r2SCAN+rVV10 gives orthorhombic CuP4S3Br [Cmce] a Bader partial charge averaged over Cu sites of 0.47 e, a Bader partial charge averaged over P sites of 0.48 e, a Bader partial charge averaged over S sites of -0.62 e and a Bader partial charge averaged over Br sites of -0.54 e.